First-principles data

Cs3KRb2S6 (#44) by PBEsol+D3 (remark: doubtful: it includes the strain energy of another functional's geometry) → formation enthalpy -1.20 eV atom⁻¹